First-principles data

WC gives HfZr3 (Pmm2) a theoretical bandgap energy of 0.00 eV.